Simulation summary

Calculations on C8H8F6N2O4S2 (Cc) with r2SCAN with spin–orbit coupling yield a valence spin splitting of 0.00 meV and a conduction spin splitting of 0.00 meV.